DFT results

[DFT (r2SCAN)] VMn2 (space group P-3m1, no. 164): largest atomic moment = 3.40 μB, magnetisation = 0.00 T, size of the spin polarisation at Fermi level = 0.00 %
[DFT (r2SCAN)] Cr3AlC2 (space group P63/mmc): largest atomic moment = 1.80 μB, magnetisation = 0.42 T, size of the spin polarisation at Fermi level = 8 %, lead of parallel spins over the best other order = -30 meV per magnetic atom